Crystal & System & Functional & Result \\
\hline
gaseous Ir(CO)(NO)⁺ & doublet, cation of: carbonyl(nitrosyl)iridium & ωB97X-D3(BJ) & zero-point energy 0.431 eV; lowest harmonic wavenumber 47 cm-1; highest harmonic wavenumber 2283 cm-1 \\
gaseous ZnEt2(thf)⁺ & doublet, cation of: diethyl(tetrahydrofuran)zinc & ωB97X-D3(BJ) & zero-point energy 6.743 eV \\
gaseous BH(PH3)⁺ & doublet, cation of: hydrido(phosphine)boron & ωB97X-D3(BJ) & zero-point energy 1.007 eV; lowest harmonic wavenumber 153 cm-1; highest harmonic wavenumber 2783 cm-1 \\
gaseous W(CO)2(N2) & name: dicarbonyl(dinitrogen)tungsten & ωB97X-D3(BJ) & zero-point energy 0.685 eV; lowest harmonic wavenumber 88 cm-1; highest harmonic wavenumber 2279 cm-1 \\